{"compound": "cubic Ta-Nb-Ga compound TaNb6Ga(111) surface", "space_group": "No. 200", "method": "r2SCAN", "surface energy [J/m2]": 2.49}
{"compound": "tetragonal Pt-Cu-Al compound Pt2CuAl(112) surface", "space_group": "No. 123", "method": "r2SCAN", "surface energy [J/m2]": 1.94}
{"compound": "tetragonal AgCu2SbSe4(001) surface", "space_group": "No. 121", "method": "r2SCAN", "surface energy [J/m2]": 0.29}
{"compound": "monoclinic Ta2NiP (tantalum nickel phosphide)", "space_group": "No. 11", "system": "(012) slab, no spin", "method": "r2SCAN", "surface energy [J/m2]": 2.28}